- CH3CC* → CH2CC* + H* on Al/Ru-terminated RuAl(110): optB88-vdW//rev-vdW-DF2 (remark: not checked against measurements) ΔE of reaction with adsorbates at infinite separation 0.20 eV
- amorphous In-Ga-Zn oxide (In:Ga:Zn = 4:1:1), Ga atom (bonded to 5 O at 1.86 to 1.98 Å), defect-free, quenched sample 7: r²SCAN with semicore states (remark: such values missed their lab check; a learned potential made the glass) ⁷¹Ga QCC (C_Q) 12.2 MHz
- wurtzite CdS (P6₃mc) containing 1.2×10²¹ cm⁻³ of Al on the Cd site (6.25% substitution), neutral dopant repeated periodically, cell clamped at the dopant-free r2SCAN+rVV10 lattice, SO coupling ignored: TASK on r²SCAN geometries (remark: not checked against measurements) Fermi level referenced to the CBM in the charged, jellium-compensated undoped cell with as many conduction electrons 1.227 eV
- step Si3H8* → SiH3SiHSiH3* + H* on O-precovered CsCl-type RuSi(110) (Ru/Si termination, 12.3 O nm⁻²), 0.97 nm² surface supercell: harmonic transition-state theory on r²SCAN+rVV10//rev-vdW-DF2 (remark: the same calculation in rev-vdW-DF2 missed its lab check on clean surfaces' barriers; the surface itself rearranges; an adsorbed state may be short-lived; the layer rearranges into a lower form than its reference; the layer has a lower arrangement that the search missed; the barrier may be too high, as the path starts above the reactants' lowest state; counts from the reactant's rearranged layer; the top may be too high, as its layer is in a higher form than the reactant's; the search may have missed a lower arrangement of the layer; may include a further rebuilding of the surface; a lower path, on which other bonds change too, may exist) log10 of the reverse reaction rate per site in s⁻¹ at unit coverages and 300 °C 1.8